At the r2SCAN level, Li2Ba3CuAs3 [P3m1] shows a hole mass in the heaviest direction of 2.61 mₑ, a density-of-states mass of the holes of 0.80 mₑ, a holes' distance to the next band at their edge of 0.00 eV, a holes' least distance to the next band, among the states near their edge of 0.00 eV, a contrast between the electrons' and the holes' directions of 6.2 and a mean mass of the heavier carrier of 0.41 mₑ. According to r2SCAN, rhombohedral KRhO2 [R-3m] (remark: or more) has a hole mass in the heaviest direction of 50 mₑ. According to r2SCAN+rVV10, rhombohedral germanium monoselenide has a hole mass in the heaviest direction of 0.31 mₑ, a holes' distance to the next band at their edge of 2.19 eV, an electrons' least distance to the next band, among the states near their edge of 0.69 eV, a holes' least distance to the next band, among the states near their edge of 2.04 eV, a distance from the electrons' edge to the other spin's of 0.00 eV and a distance from the holes' edge to the other spin's of 0.00 eV. At the r2SCAN level, tetragonal Hg4SiO4 [I41/a] shows a hole mass in the heaviest direction of 1.45 mₑ, a holes' distance to the next band at their edge of 0.26 eV, an electrons' least distance to the next band, among the states near their edge of 0.97 eV, a holes' least distance to the next band, among the states near their edge of 0.00 eV, a distance from the electrons' edge to the other spin's of 0.00 eV and a distance from the holes' edge to the other spin's of 0.00 eV. According to r2SCAN, CsVN2 [Fd-3m] has a hole mass in the heaviest direction of 0.32 mₑ, a holes' distance to the next band at their edge of 1.62 eV, an electrons' least distance to the next band, among the states near their edge of 0.00 eV, a holes' least distance to the next band, among the states near their edge of 0.00 eV, a distance from the electrons' edge to the other spin's of 0.00 eV and a distance from the holes' edge to the other spin's of 0.00 eV. At the r2SCAN+rVV10 level, Bi3O2SCl3 [P4mm] (remark: or more) shows a hole mass in the heaviest direction of 50 mₑ. At the r2SCAN+rVV10 level, rhombohedral CaGe3Te4 [R3m] shows a hole mass in the heaviest direction of 0.77 mₑ, a holes' distance to the next band at their edge of 0.80 eV, an electrons' least distance to the next band, among the states near their edge of 0.00 eV, a holes' least distance to the next band, among the states near their edge of 0.09 eV and a greatest mass of either carrier in any direction of 0.77 mₑ. According to r2SCAN, monoclinic Cr2Se2S [C2/m] has a hole mass in the heaviest direction of 1.26 mₑ, a holes' distance to the next band at their edge of 0.30 eV, an electrons' least distance to the next band, among the states near their edge of 0.27 eV and a holes' least distance to the next band, among the states near their edge of 0.00 eV. According to r2SCAN+rVV10, monoclinic RbMnS2 [C2/c] (remark: or more) has a hole mass in the heaviest direction of 50 mₑ. At the r2SCAN level, beta-tin(II) sulfide [Cmcm] shows a hole mass in the heaviest direction of 0.60 mₑ, a holes' distance to the next band at their edge of 1.60 eV, an electrons' least distance to the next band, among the states near their edge of 2.61 eV, a holes' least distance to the next band, among the states near their edge of 1.28 eV and a mean hole mass within the layers in r2SCAN of 0.09 mₑ. In the lab, SnS (orthorhombic, Pnma) shows a hole mass of 0.95 m_e (density-of-states). At the r2SCAN+rVV10 level, trigonal GeIBr [P3m1] shows a hole mass in the heaviest direction of 1.30 mₑ, a holes' distance to the next band at their edge of 0.93 eV, an electrons' least distance to the next band, among the states near their edge of 0.67 eV, a holes' least distance to the next band, among the states near their edge of 0.78 eV and a mean hole mass within the layers of 1.25 mₑ. According to r2SCAN, trigonal CaMgCdN2 [P3m1] has a hole mass in the heaviest direction of 1.67 mₑ, a holes' distance to the next band at their edge of 0.00 eV, a least vertical distance from the electrons' band to the next, near its edge of 3.85 eV, a holes' least distance to the next band, among the states near their edge of 0.00 eV, a distance from the electrons' edge to the other spin's of 0.00 eV and a distance from the holes' edge to the other spin's of 0.00 eV. At the r2SCAN+rVV10 level, tetragonal BaMn2As2 (barium manganese arsenide) [I4/mmm] shows a hole mass in the heaviest direction of 1.88 mₑ, a holes' distance to the next band at their edge of 0.21 eV, an electrons' least distance to the next band, among the states near their edge of 0.05 eV and a holes' least distance to the next band, among the states near their edge of 0.11 eV. According to r2SCAN, Tl2TiO3 [Cmcm] has a hole mass in the heaviest direction of 6.34 mₑ, a density-of-states mass of the holes of 1.74 mₑ, a holes' distance to the next band at their edge of 1.75 eV and a holes' least distance to the next band, among the states near their edge of 1.35 eV. At the r2SCAN+rVV10 level, triclinic NbSe2Br2 [P-1] shows a hole mass in the heaviest direction of 6.51 mₑ, a holes' distance to the next band at their edge of 1.12 eV, an electrons' least distance to the next band, among the states near their edge of 0.59 eV, a holes' least distance to the next band, among the states near their edge of 0.78 eV and a mean hole mass within the layers of 3.65 mₑ. At the r2SCAN level, rhombohedral InCrS3 [R3c] shows a hole mass in the heaviest direction of 2.56 mₑ, a holes' distance to the next band at their edge of 0.28 eV, an electrons' least distance to the next band, among the states near their edge of 0.49 eV and a holes' least distance to the next band, among the states near their edge of 0.01 eV. According to r2SCAN+rVV10, S2Br2 [Aea2] has a hole mass in the heaviest direction of 16.64 mₑ, a holes' distance to the next band at their edge of 0.08 eV, an electrons' least distance to the next band, among the states near their edge of 0.00 eV, a holes' least distance to the next band, among the states near their edge of 0.00 eV, a mean mass of the heavier carrier of 3.46 mₑ and a ratio of the heavier carrier's mean mass to the lighter one's of 2.56. At the r2SCAN+rVV10 level, tetragonal LiIn2SbSe2 [I-4m2] shows a hole mass in the heaviest direction of 1.18 mₑ, a holes' distance to the next band at their edge of 0.00 eV, an electrons' least distance to the next band, among the states near their edge of 2.24 eV, a holes' least distance to the next band, among the states near their edge of 0.00 eV, a distance from the electrons' edge to the other spin's of 0.00 eV and a distance from the holes' edge to the other spin's of 0.00 eV. According to r2SCAN+rVV10, orthorhombic KTlBi2S4 [Imma] has a hole mass in the heaviest direction of 0.23 mₑ, a holes' distance to the next band at their edge of 0.20 eV, an electrons' least distance to the next band, among the states near their edge of 0.08 eV, a holes' least distance to the next band, among the states near their edge of 0.17 eV and a greatest mass of either carrier in any direction of 0.56 mₑ. At the r2SCAN+rVV10 level, NaBiS2 [P4/nmm] shows a hole mass in the heaviest direction of 2.28 mₑ, a holes' distance to the next band at their edge of 0.21 eV, an electrons' least distance to the next band, among the states near their edge of 0.00 eV, a holes' least distance to the next band, among the states near their edge of 0.00 eV and a mean electron mass within the layers of 0.13 mₑ. At the r2SCAN level, cubic LiBeSb [F-43m] shows a hole mass in the heaviest direction of 0.24 mₑ, a holes' distance to the next band at their edge of 0.00 eV, an electrons' least distance to the next band, among the states near their edge of 0.90 eV, a holes' least distance to the next band, among the states near their edge of 0.00 eV, a distance from the electrons' edge to the other spin's of 0.00 eV and a distance from the holes' edge to the other spin's of 0.00 eV. According to r2SCAN+rVV10, cubic Sn6SiO8 [F-43m] has a hole mass in the heaviest direction of 1.38 mₑ, a holes' distance to the next band at their edge of 1.35 eV, an electrons' least distance to the next band, among the states near their edge of 1.24 eV, a holes' least distance to the next band, among the states near their edge of 0.00 eV, a distance from the electrons' edge to the other spin's of 0.00 eV and a distance from the holes' edge to the other spin's of 0.00 eV. At the r2SCAN level, rhombohedral Tl2PbMo2O8 [R-3m] shows a hole mass in the heaviest direction of 3.86 mₑ, a holes' distance to the next band at their edge of 0.88 eV, an electrons' least distance to the next band, among the states near their edge of 0.00 eV and a holes' least distance to the next band, among the states near their edge of 0.16 eV. At the r2SCAN level, α-SrCN2 [Pnma] shows a hole mass in the heaviest direction of 37.02 mₑ, a holes' distance to the next band at their edge of 0.00 eV, an electrons' least distance to the next band, among the states near their edge of 0.36 eV and a holes' least distance to the next band, among the states near their edge of 0.00 eV.